Computed values

Formula; Space group; experiment; Functional; Result
CrAu; P4/mmm; -; PBE; volume 16 Å³ per atom
Li3MnFe2F12; I41md; -; r2SCAN+U; volume 11 Å³ per atom
K3GdF6; P-3m1; -; r2SCAN+rVV10; "density 3.77 g/cm³; cohesive energy 4.80 eV/atom"
YCuOSe; P4/mmm; -; r2SCAN+rVV10; energy of formation -2.2 eV per atom
barium monoaluminate (BaAl2O4); P6322; -; diffusion Monte Carlo on cohesion (with LDA's fixed nodes, against r2SCAN); correction by diffusion Monte Carlo to the cohesive energy -0.05 eV per atom
NaYFe2O4; C2/m; -; r2SCAN+U; "density 4.55 g/cm³; energy above competing phases 103 meV/atom"
lithium fluoride (LiF); -; density 2.646 g/cm³ (single crystal), cohesive energy 854.33 kJ/mol, or 4.4273 eV per atom (298 K); PBE; "density 2.56 g/cm³; cohesive energy 4.33 eV/atom"
Tl5SmTe4; P-1; -; r2SCAN+rVV10; "density 8.37 g/cm³; energy above competing phases 48 meV/atom"